Computed values

Fm-3m Al(110) on Pnma LaAsTe(001) by r²SCAN+rVV10 with HSE06 band edges (remark: this method failed a lab check: a barrier's change between two metals on one substrate) => electron Schottky barrier 0.0802 eV, hole Schottky barrier 0.375 eV
P4/mmm SrNb4O6(001) on I4/mmm Sr3Ti2O7(001) by r²SCAN+rVV10 with HSE06 band edges (remark: this method failed a lab check: a barrier's change between two metals on one substrate) => electron Schottky barrier 0.391 eV, hole Schottky barrier 3.06 eV
hexagonal YSi₂(101̄0)/cubic Ba₂MgWO₆(100) contact by r²SCAN+rVV10 with HSE06 band edges (remark: this method failed a lab check: a barrier's change between two metals on one substrate) => electron Schottky barrier 0.795 eV, hole Schottky barrier 3.49 eV
cubic Al(111)/tetragonal Sr₄As₂O(101) contact by r²SCAN+rVV10 with HSE06 band edges (remark: this method failed a lab check: a barrier's change between two metals on one substrate) => electron Schottky barrier 0.877 eV, hole Schottky barrier 0.871 eV
cubic La(100)/rhombohedral Al₂O₃(112̄3) contact by r²SCAN+rVV10 with HSE06 band edges (remark: this method failed a lab check: a barrier's change between two metals on one substrate) => electron Schottky barrier 3.33 eV, hole Schottky barrier 4.86 eV
tetragonal Hf₃Si₂(110)/tetragonal ZrO₂(101) contact, lattice match 3 by r²SCAN+rVV10 with HSE06 band edges (remark: this method failed a lab check: a barrier's change between two metals on one substrate) => electron Schottky barrier 0.953 eV, hole Schottky barrier 4.74 eV
cubic Ag(110)/rhombohedral CuFeO₂(011̄2) contact by r²SCAN+rVV10 with HSE06 band edges (remark: this method failed a lab check: a barrier's change between two metals on one substrate) => electron Schottky barrier 0.733 eV, hole Schottky barrier 0.983 eV
monolayer MoSSe (Se side down) on a RhTe₂ electrode by r²SCAN+rVV10 with HSE06 band edges (remark: this method failed a lab check: a barrier's change between two contacts, against spectra) => electron Schottky barrier 1.17 eV, hole Schottky barrier 0.780 eV
Fm-3m Co2FeGa(100) on P63mc BeO(10-10) by r²SCAN+rVV10 with HSE06 band edges (remark: this method failed a lab check: a barrier's change between two metals on one substrate) => electron Schottky barrier 4.84 eV, hole Schottky barrier 4.76 eV
InGaAs₂(001) with an Al overlayer by r²SCAN with HSE06 band edges (remark: this method failed a lab check: a barrier's change between two contacts on one III–V crystal; this method failed a lab check: a barrier's change between two nitrides or other such compounds on Si or Ge) => electron Schottky barrier -0.0669 eV, hole Schottky barrier 0.586 eV
cubic Cu(100)/cubic LiF(100) contact by r²SCAN+rVV10 with HSE06 band edges (remark: this method failed a lab check: a barrier's change between two metals on one substrate) => electron Schottky barrier 6.14 eV, hole Schottky barrier 5.71 eV
cubic AuZn(110)/cubic MgSe₂(100) contact by r²SCAN+rVV10 with HSE06 band edges (remark: this method failed a lab check: a barrier's change between two metals on one substrate) => electron Schottky barrier 1.43 eV, hole Schottky barrier 1.23 eV
SiGe(110) with a Ho overlayer by r²SCAN with HSE06 band edges (remark: 4f levels left out) => electron Schottky barrier 0.556 eV, hole Schottky barrier 0.479 eV
cubic Au(111)/orthorhombic K₂S₃(010) contact by r²SCAN+rVV10 with HSE06 band edges (remark: this method failed a lab check: a barrier's change between two metals on one substrate) => electron Schottky barrier 1.09 eV, hole Schottky barrier 1.28 eV
Pm-3m AuZn(100) on I-42m Cu2CdGeTe4(001) by r²SCAN+rVV10 with HSE06 band edges (remark: this method failed a lab check: a barrier's change between two metals on one substrate) => electron Schottky barrier 0.0880 eV, hole Schottky barrier 0.437 eV
CdS(0001) with a Cr overlayer by r²SCAN with HSE06 band edges (remark: this method failed a lab check: a barrier's change between two contacts on one III–V crystal; this method failed a lab check: a barrier's change between two nitrides or other such compounds on Si or Ge) => electron Schottky barrier -0.0394 eV, hole Schottky barrier 2.20 eV
orthorhombic Ga(111)/cubic CdSe(110) contact by r²SCAN+rVV10 with HSE06 band edges (remark: this method failed a lab check: a barrier's change between two metals on one substrate) => electron Schottky barrier 0.203 eV, hole Schottky barrier 1.19 eV
orthorhombic Ir₃Si₄(100)/hexagonal CdS(101̄0) contact by r²SCAN+rVV10 with HSE06 band edges (remark: this method failed a lab check: a barrier's change between two metals on one substrate) => electron Schottky barrier 0.490 eV, hole Schottky barrier 1.70 eV
cubic Ag(111)/orthorhombic Ca₃VN₃(010) contact by r²SCAN+rVV10 with HSE06 band edges (remark: this method failed a lab check: a barrier's change between two metals on one substrate) => electron Schottky barrier 1.32 eV, hole Schottky barrier 0.587 eV
monolayer Sb₂Te₃ on a ZrTe₂ electrode by r²SCAN+rVV10 with HSE06 band edges (remark: this method failed a lab check: a barrier's change between two contacts, against spectra) => electron Schottky barrier 0.446 eV, hole Schottky barrier 0.288 eV
Ge(100) with a Gd₃Si₅ overlayer by r²SCAN with HSE06 band edges (remark: 4f levels left out) => electron Schottky barrier 0.195 eV, hole Schottky barrier 0.458 eV
P42/mnm IrO2(100) on P42/nmc ZrO2(100) by r²SCAN+rVV10 with HSE06 band edges (remark: this method failed a lab check: a barrier's change between two metals on one substrate) => electron Schottky barrier 2.72 eV, hole Schottky barrier 2.97 eV
cubic Pt(111)/trigonal Hf₂N₂S(0001) contact by r²SCAN+rVV10 with HSE06 band edges (remark: this method failed a lab check: a barrier's change between two metals on one substrate) => electron Schottky barrier 0.412 eV, hole Schottky barrier 1.34 eV
TiN(001) on ZrO2(210) (polar orthorhombic hafnia structure) by r²SCAN+rVV10 with HSE06 band edges => electron Schottky barrier 1.24 eV [measured: TiN on ZrO2: Schottky barrier for electrons = 2 eV (film, in ZrO2/SrO/ZrO2 capacitor stack, approximate, internal photoemission)]